Calculated properties

At the G0W0 with the Bethe-Salpeter equation (from r2SCAN) level, calcium titanium trioxide (space group R3̄) shows a calculated optical bandgap at the G0W0/BSE level of 4.90 eV, a lowest G₀W₀-BSE excitation energy at Q = 0 of 4.90 eV and a calculated electron–hole binding energy counted in the optical gap E_opt of 1.07 eV. Experimentally, CaTiO3 (Pnma) has a band gap of 3.5 eV (powder). At the G0W0 with the Bethe-Salpeter equation (from r2SCAN) level, KLiS (space group P4/nmm) shows a calculated optical bandgap at the G0W0/BSE level of 4.85 eV, a lowest G₀W₀-BSE excitation energy at Q = 0 of 4.88 eV and a calculated electron–hole binding energy counted in the optical gap E_opt of 0.42 eV. At the G0W0 with the Bethe-Salpeter equation (from r2SCAN) level, aluminium orthoborate (space group P2₁/c) shows a calculated optical bandgap at the G0W0/BSE level of 9.25 eV, a lowest G₀W₀-BSE excitation energy at Q = 0 of 9.25 eV and a calculated electron–hole binding energy counted in the optical gap E_opt of 0.63 eV. At the G0W0 with the Bethe-Salpeter equation (from r2SCAN) level, KTcCl₃ (space group C2/c) shows a calculated optical bandgap at the G0W0/BSE level of 1.80 eV, a lowest G₀W₀-BSE excitation energy at Q = 0 of 1.81 eV and a calculated electron–hole binding energy counted in the optical gap E_opt of 1.86 eV.